Calculated properties

Task: estimate the LAK on r2SCAN geometries result for an H atom (neighbours Zn at 1.82 Å (which has 3 O), In at 1.85 Å (4 O); nearest O at 2.33 and 2.58 Å) at an O vacancy holding one H (charge 0; as H on metal; the missing O was bonded to 2 In and 1 Ga; nearest metals In at 1.7 Å, In at 2.1 Å, Ga at 2.9 Å, Zn at 3.0 Å and Ga at 3.1 Å) in reduced-density amorphous InGaZnO4 (ρ = 5.53 g cm⁻³) (remark: not checked against measurements; a learned potential made the glass; it may ionize in a larger cell; this form is never the stable one in HSE06).
Answer: isotropic hyperfine constant A_iso of ¹H 166 MHz, smallest-magnitude principal value of the ¹H hyperfine tensor 163 MHz, ¹H HFCC (intermediate-magnitude principal component) 165 MHz and principal ¹H hyperfine coupling constant of greatest magnitude 171 MHz

Q: What does LAK on r2SCAN geometries give for an H that isn't a hydroxyl's at an O vacancy holding one H (charge 0; with one electron trapped on metals) in a-InGaZnO (In:Ga:Zn = 4:1:1) (remark: not checked against measurements; a learned potential made the glass; such forms are almost never the stable ones; most sites may ionize in a larger cell; some sites aren't minima in HSE06; some sites ionize in HSE06; some sites have a separate and much higher structure than the next lower charge's)?
A: The average isotropic ¹H hyperfine coupling constant over 10 sites is 35 MHz, the ¹H isotropic hyperfine coupling a_iso (lowest of 10 sites) is 7.0 MHz, the highest isotropic hyperfine constant a_iso of ¹H across 10 sites is 89 MHz and the spread (1 s.d.) of the isotropic hyperfine constant a_iso of ¹H among 10 sites is 31 MHz.